First-principles data

Ga3PAsSb (space group P3m1), neutral P-on-Ga antisite (next to 3 As and 1 P), 36-atom cell
functional: r2SCAN+D3(BJ)-ATM
remark: doubtful
net magnetic moment of the simulation cell (spin only): 0.125 μ_B
largest on-site spin moment: 0.019 μ_B

In3Al3P5Sb (space group P3m1), Pb_Al (site 2 of 3), 1 in 12
functional: r2SCAN+SOC
remark: doubtful: it includes the strain energy of another functional's geometry
substitution energy: 1.81 eV

intermetallic W2IrRh (space group I4/mmm)
functional: PET-OMat-S (machine-learned potential)
cell volume per atom: 15.1 Å^3/atom

calcium platinum germanide CaPtGe (space group Imm2), (100) face, 10.8 Å film
functional: DFT (PBEsol)
E_surf: 1.18 J m⁻²

niobium indium sulfide Nb6InS8 (space group P3), S_Nb^{×} (site 1 of 2), 30-atom cell
functional: HISS
density of states N(E) averaged over approximately EF ± 0.4 eV: 0.190 states/eV per atom

intermetallic V3Al(010) surface (space group Cmmm), 8.5 Å film
functional: r2SCAN meta-GGA
WF: 4.63 eV

2H-AgAlO2, Mo_Ag, 1 in 8
functional: r2SCAN meta-GGA
remark: doubtful: two programs disagree under PBEsol
largest on-site spin moment: 2.531 μ_B

hafnium zirconium aluminum carbide HfZr3Al2C2 (space group P3m1), V_Al^{×} (next to 6 Al and 6 Zr), 32-atom cell
functional: DFT (PBEsol)
density of states N(E) averaged over approximately EF ± 0.4 eV: 0.454 states/eV per atom

intermetallic Hf2Pt3(001) surface (space group I4/mmm), 7.3 Å film
functional: HSE06 hybrid DFT
theoretical energy gap: 0.00 eV

intermetallic TiNb2Mo6(001) surface (space group P-1), 15.1 Å film
functional: r2SCAN+SOC
remark: doubtful: it includes the strain energy of another functional's geometry
E_surf: 3.02 J m⁻²

CaInClBr2(100) surface (space group Cmcm), 8.5 Å film
functional: r2SCAN meta-GGA
E_surf: 0.30 J m⁻²

In5AlP3As3 (space group P1), Si_P (site 3 of 3), 1 in 6
functional: PET-MAD-S 1.6 (machine-learned potential)
substitution energy: 1.80 eV